First-principles data

Task: estimate the DFT (r2SCAN) result for Ca₃Ag₈ (Im3̄m, no. 229).
Answer: density 6.69 g/cm³, energy above competing phases 38 meV/atom, cohesive energy 2.86 eV/atom and states at Fermi level 0.41 per eV per atom

Task: estimate the r²SCAN+U result for CuMn₂O₆ (P3̄1m, no. 162).
Answer: density 5.26 g/cm³, energy above competing phases 151 meV/atom and states at Fermi level 0.41 per eV per atom